{"compound": "SrPdBr6", "space_group": "R-3", "method": "HSE06", "computed smallest direct gap [eV]": 1.841}